Calculated properties

SrMg6La5 (space group Immm, orthorhombic) / GGA-PBEsol / θ_D^el 230.7 K